Computed values

r2SCAN+rVV10 run on Ca2Zn3Ga5 (Ibam) finished: net spin moment = 0.00 Bohr magnetons per atom
rev-vdW-DF2 run on As2Se3 (R-3m) finished: net spin moment = 0.00 Bohr magnetons per atom
HSE06 hybrid DFT run on CaTi5O11 (Pnma) finished: net spin moment = 0.00 Bohr magnetons per atom
r2SCAN+rVV10 run on Ba3Ir2Zn7 (I4/mmm) finished: net spin moment = 0.00 Bohr magnetons per atom
r2SCAN meta-GGA run on Al48Ge11SiO96 (C2/m) finished: net spin moment = 0.00 Bohr magnetons per atom
r2SCAN meta-GGA run on CaCoN (P42/mmc) finished: net spin moment = 0.00 Bohr magnetons per atom
BEEF-vdW run on Zr2Co2Zn (Immm) finished: net spin moment = 0.00 Bohr magnetons per atom
r2SCAN+rVV10 run on RbCu2Sb2 (I4/mmm) finished: net spin moment = 0.00 Bohr magnetons per atom
r2SCAN meta-GGA run on V5CAs3 (P63/mcm) finished: net spin moment = 0.00 Bohr magnetons per atom
r2SCAN meta-GGA run on Pb3Zr2TiO9 (P3m1) finished: net spin moment = 0.00 Bohr magnetons per atom
r2SCAN meta-GGA run on LaTi2Ir3 (P6/mmm) finished: net spin moment = 0.00 Bohr magnetons per atom
r2SCAN+rVV10 run on LaCuZn3 (Cmcm) finished: net spin moment = 0.00 Bohr magnetons per atom